DFT results

Ca$_3$Cr$_2$O$_8$ (calcium chromate(V)) (space group C2) by r²SCAN+U and HSE06 → C46 -0.5 GPa